DFT results

Calculations on the scandium yttrium indium oxide ScY2InO6 (R3) with PBEsol yield a mean electron mass of 0.47 m_e.

With SevenNet-0 (machine-learned potential), we obtain for the Ni-Ir compound Ni3Ir (Pmm2) an energy of formation of 0.01 eV/atom.

With r2SCAN+SOC, we obtain for the Au-In-Sn compound AuInSn2 (P-3m1) a volume of 26.2 Å³/atom.

With PBEsol, we obtain for the Co-Ag compound CoAg2 (P-3m1) (remark: not the ground state) a density of states within about 0.2 eV of the Fermi level of 0.908 states/eV per atom, a mean Fermi velocity of 3.693 10⁵ m/s, a spin polarisation near the Fermi level of -68.34 % and a largest spin moment on one atom of 1.732 μB.

With PW91, we obtain for ordered Ga0.8Al0.2As (Cm) (under uniaxial strain of -1% in the [010] direction) a mean electron mass of 0.03 m_e.

With LAK, we obtain for In3As2Sb (Cm) (remark: doubtful: it includes the strain energy of another functional's geometry) an energy of formation of -0.37 eV/atom.

With HSE06@PBE, we obtain for NaLiAg2In4S8 (C2) (under biaxial strain of +4.5% in the (001) plane, other dimensions fixed) a calculated smallest direct gap of 2.015 eV.

Calculations on the ruthenium tantalum oxide RuTaO4 (Cmmm) with WC yield a net moment of 0.05 μB/atom.

With HSE06@PBE, we obtain for a sheet of WMoTe4 a calculated band gap of 1.68 eV.

With PBE, we obtain for the Sc-Mn-Al compound ScMn4Al8 (I4/mmm) a net moment of 0.00 μB/atom.

With LAK, we obtain for the Pd-Au-In-Sn compound Pd2Au2In3Sn (Amm2) (under uniaxial strain of +2.4% in the [001] direction) a density of states within about 0.4 eV of the Fermi level of 0.304 states/eV per atom.

With PBEsol, we obtain for HfGeO4 (P-4m2) (remark: doubtful) a hole mass (harmonic mean over directions) of 1.665 m_e.

Calculations on a sheet of BiSbTe3 with HSE06 yield an ionization energy of 5.35 eV.

With PBEsol, we obtain for Pd6Ge2Si (P-6) (+0.5% (0001) biaxial strain) a density of states within about 0.2 eV of the Fermi level of 0.210 states/eV per atom.

Calculations on PbZnSSe (R3m) with r2SCAN+SOC yield an energy of formation of -0.58 eV/atom.

Calculations on the vanadium tungsten nitride VWN2 (R-3m) (lattice fixed to that of ZrWN2) with PBEsol yield a net moment of 0.39 μB/atom.

Calculations on HfMoCSi (R3m) with PET-MAD-S 1.6 (machine-learned potential) yield a volume of 14.1 Å³/atom.

With MACE-MPA-0 (machine-learned potential), we obtain for B2 TiRu (Pm-3m) (+1.2% (111) biaxial strain) (remark: without LO-TO splitting) a top optical phonon of 212 cm-1.

Calculations on ZrN (P63/mmc) (-0.5% biaxial strain in the (11-20) plane) with SCAN yield a calculated band gap of 0.00 eV. Experimentally, unstrained ZrN (phase not stated) has a band gap of 0 eV (metallic, no gap).

Calculations on cubic CsGeI3 (Pm-3m) with PBEsol0 yield a calculated smallest direct gap of 1.522 eV. Experimentally, CsGeI3 (R3m) has a band gap of 1.6 eV.

Calculations on Sc2InN3 (P-3m1) with GW (G0W0@PBE) yield a calculated band gap of 2.04 eV.

With PBE, we obtain for Ti3SiO8 (Cmmm) (strained +3.6% in shear between [010] and [100]) (remark: doubtful) a mean electron mass of 1.13 m_e.

Calculations on CaSO4 (F-43m) with HSE06 yield a calculated band gap of 6.63 eV.

With CHGNet 0.3.0 (machine-learned potential), we obtain for Mn3OF5 (P-1) (under biaxial strain of +4.5% in the (001) plane, other dimensions fixed) (remark: not the ground state) an energy relative to the unstrained cell of 20.23 meV/atom and a mean in-plane stress, positive in tension of 4.884 GPa.